Formula & System & Functional & Mass density [g cm⁻³] & Average distance from each atom to its closest neighbor [Å] & min. Si–1NN distance [Å] & Longest Si–neighbour distance in the first coordination sphere [Å] & Mean transverse strain ε$_{trans}$ [%] & measured \\
\hline
CaF2-type cobalt disilicide & +2% strain applied along the [110] axis & PBEsol & 5.058 & 2.299 & 2.299 & 2.315 & -0.570 & unstrained CoSi2 (Fm-3m): density 4.9 g/cm³ (300 K) \\